DFT results

| formula | system | method | remark | distance of the departing oxygen atom from the attacked tantalum atom [Å] | interatomic distance from the attacked Ta center to the F of the reacting molecule [Å] | separation between the incoming molecule's F and the transferred H [Å] | internuclear distance r from the migrating H to the leaving-group O [Å] |
|---|---|---|---|---|---|---|---|
| Ta2O5 (amorphous) | reaction Ta-O + HF → Ta-F + H-O of one molecule with one Ta-O bond, reactant complex, one representative bond of original length 2.07 Å between the attacked Ta (bound to 6 O) and the leaving O (bound to 3 Ta, at 106° and 106° to the bond) | r2SCAN+rVV10 | a learned potential made the glass | 2.07 | 3.38 | 0.98 | 2.62 |